Within rev-vdW-DF2, La2Cr4Si3GeC2 in I4mm, No. 107 (remark: doubtful: it includes the strain energy of another functional's geometry) is found to have a mixing enthalpy with respect to P4/mmm LaCr2Si2C and P4/mmm LaCr2Ge2C of 15.47 meV per atom.